Computed values

Compound; Space group; Method; Width of the hyperbolic region [eV]; Average imaginary part of the interband relative permittivity (800–2500 nm)
Ir5PdAl6; Cmmm, no. 65; DFT-r2SCAN; 0.00; 35
Ag2AuZn7; Cm, no. 8; DFT-r2SCAN; 0.00; 44
ScZrPd2; P4/mmm, no. 123; DFT-r2SCAN; 0.00; 26
Ti3CO2; Fddd; DFT-r2SCAN; 0.00; 46
Ti3TaN; C2/m, no. 12; DFT-r2SCAN; 0.00; 48
Mg2Pd3P; R-3m; DFT-r2SCAN; 0.00; 21
LaIrAl; Pnma; DFT-r2SCAN; 0.00; 37
Sc4ZrRu; P4/mmm, no. 123; DFT-r2SCAN; 0.00; 40